Simulation summary

Q: What does RPBE on rescaled PBEsol geometries give for a free-standing 0.99 nm thick (0001) film of hexagonal Co (space group P6_3/mmc, hexagonal) (thickness 5 ML, temperature 300 K, current direction [1-100]) (remark: not checked against measurements; a lower magnetic state may have been missed)?
A: The ballistic conductance per width (Fermi level shifted by -0.2 eV) is 14.4 G₀/nm, the ballistic conductance per width (Fermi level shifted by -0.1 eV) is 15.4 G₀/nm, the ballistic conductance per width (Fermi level shifted by +0.1 eV) is 14.7 G₀/nm and the ballistic conductance per width (Fermi level shifted by +0.2 eV) is 14.9 G₀/nm.